Computed values

crystal, space group, case, theory, remark, result, measured
MgS4Sc2 thiospinel, -, "neutral sulfur-site vacancy (V_S), 28-atom cell", r2SCAN meta-GGA, -, average outward breathing displacement of the defect's nearest neighbours -0.105 angstrom; largest displacement of a host atom 0.475 angstrom, -
Nb2AsP, Imm2, -, PET-MAD-S 1.6 (machine-learned potential), -, arithmetic mean of the Voigt and Reuss shear moduli 92.85 GPa; VRH Young's modulus 234.1 GPa; Voigt-Reuss-Hill Poisson ratio ν_VRH 0.261, -
ordered PbS0.8Te0.2(0 1 0), "C2/m, no. 12", 4.3 Å film, HSE06 hybrid DFT, -, VBM depth below vacuum 5.2 eV, -
C5Hf2Ta3, "C2/m, no. 12", "neutral carbon-site vacancy (V_C) (next to 3 Hf and 3 Ta), 30-atom cell, from the pure elements", optB86b-vdW, doubtful: it includes the strain energy of another functional's geometry, defect formation enthalpy ΔHf 1.1 eV, -
HfSe4Sn, "C2/m, no. 12", "2D form, 1 layer", optB86b-vdW, -, D(E) averaged from about 0.2 eV below to about 0.2 eV above EF 0.198 states/eV per atom, -
ordered MoS0.25Se1.75, "Pm, no. 6", "antimony substituting for selenium (Sb_Se) (site 5 of 7), 1 in 14", r2SCAN+rVV10, "doubtful: the moment doesn't fit the electron count, so bands are partly filled on this k-mesh", net magnetic moment of the simulation cell (spin only) 0.873 μB; largest on-site spin moment 0.135 μB, -
PtSSe2TeTi, -, 2D form, DFT (PBEsol), -, enthalpy of formation -0.7 eV/atom, -
ordered W0.5Mo0.5Se2, "C2/m, no. 12", -, MACE-MPA-0+D3(BJ) (machine-learned potential), -, cell volume per atom 21 Å³/atom, -
ordered CdSe0.25S0.75, "P-43m, no. 215", -, Stillinger-Weber (force field), -, cell volume per atom 26 Å³/atom, -
Ag2CO3, "P63/mmc, no. 194", -, MACE-MPA-0+D3(BJ) (machine-learned potential), -, enthalpy of formation -0.8 eV/atom, Ag2CO3 (P21/m): formation enthalpy = -506.14 kJ/mol (298 K)
Al2As3Ga(11-20), "P3m1, no. 156", 8.0 Å film, HSE06@PBE, -, VBM depth below vacuum 5.6 eV, -
ordered Sn0.5Ge0.25Si0.25, "R3m, no. 160", -, PET-OMat-S (machine-learned potential), -, elastic stiffness constant C44 23.67 GPa, -
AuBi2NiSn6, "C2, no. 5", "indium substituting for tin (In_Sn) (site 1 of 3), 5.56% In", DFT (PBEsol), -, lattice parameter a 6.501 angstrom; unit-cell parameter b 11.75 angstrom; c lattice constant 6.437 angstrom; average bond length at the dopant site (7 nearest neighbors) 3.038 angstrom; lattice volume change on a per-atom basis -0.192 %, -
Ca2K5P3, "I4/mmm, no. 139", -, r2SCAN meta-GGA, -, incompressibility 25 GPa, -
Hf3SSe7Zr, "Cm, no. 8", -, PW91, doubtful: the gap is so narrow that the bands may be inverted, average electron effective mass 0.40 m₀, -
C40 MoSi2(0001), -, 8.8 Å film, r2SCAN meta-GGA, doubtful: it includes the strain energy of another functional's geometry, surface energy σ 2.1 J/m^2, -
Cr2O7V2, "C2/m, no. 12", "neutral vanadium-on-chromium antisite defect, 33-atom cell", DFT (PBE), -, average outward breathing displacement of the defect's nearest neighbours 0.003 angstrom; largest displacement of a host atom 0.059 angstrom, -
Fe6Ge6Nb(10-11), "P6/mmm, no. 191", 7.7 Å film, DFT (PBE), -, work function 4.5 eV, -
Cd2ZnSeTe2, Imm2, "(010) surface, 4.4 Å film", r2SCAN meta-GGA, -, surface energy σ 0.3 J/m^2, -
Ge2S5Sc2, "P-3m1, no. 164", "2D form, 2 layers", rev-vdW-DF2, -, electron affinity 5.2 eV, -
Ba4O12Sn2TiZr, "I4/mmm, no. 139", -, DFT (PBE), doubtful: it includes the strain energy of another functional's geometry, enthalpy of formation -2.6 eV/atom, -
ordered Zr0.75Ti0.25O2, "I-42m, no. 121", "neutral oxygen-site vacancy (V_O) (4-fold site), 24-atom cell, from the pure elements", optB88-vdW, doubtful: it includes the strain energy of another functional's geometry, defect formation enthalpy ΔHf 6.0 eV, -
Ga2MgSc2(1 0 0), "P4/mbm, no. 127", 10.8 Å film, DFT-LDA, -, work function 3.7 eV, -
InGa3Te2S2, P3m1, "Sb substituting for Te (site 2 of 2), 1 in 8", revPBE+D3(BJ), "doubtful: the moment doesn't fit the electron count, so bands are partly filled on this k-mesh", computed HOMO-LUMO gap 0.000 eV, -
CuNi3Pt2, -, "thin (001)-oriented layer, about 12 Å thick ({101} on the underlying tetragonal axes)", DFT (PBE), doubtful, D(E) averaged from about 0.2 eV below to about 0.2 eV above EF 1.713 states/eV per atom, -
Mn(1 1 1), "Fm-3m, no. 225", 18.2 Å film, MEAM (force field), -, surface energy σ 1.3 J/m^2, -
NaCl-type SeSn(1 1 0), -, 14.7 Å film, WC, doubtful: it includes the strain energy of another functional's geometry, surface energy σ 0.5 J/m^2, -
MoSi6W2(0 0 1), "C222, no. 21", 19.8 Å film, r2SCAN meta-GGA, doubtful: it includes the strain energy of another functional's geometry, surface energy σ 2.1 J/m^2, -
HfZr2N3, I4/mmm, "C substituting for N (next to 4 Hf and 2 Zr), 16.7% C", DFT (PBEsol), -, D(E) averaged from about 0.4 eV below to about 0.4 eV above EF 0.289 states/eV per atom, -
C40 Si2Ta, -, "gallium substituting for silicon (Ga_Si), 5.56% Ga", DFT (PBEsol), -, lattice parameter a 4.771 angstrom; c lattice constant 6.578 angstrom; average bond length at the dopant site (14 nearest neighbors) 2.851 angstrom; lattice volume change on a per-atom basis 0.628 %, -
AuSn2(0 0 1), "I4/mmm, no. 139", 12.9 Å film, WC, -, computed energy gap 0.0 eV, "bulk AuSn2 (Pbca): band gap = 0 eV (a metal, no gap)"
O8Ti3V, "Cmmm, no. 65", "bismuth substituting for titanium (Bi_Ti) (site 1 of 2), 1 in 6", DFT (PBEsol), doubtful, D(E) averaged from about 0.4 eV below to about 0.4 eV above EF 0.180 states/eV per atom; near-EF spin polarization 44.69 %, -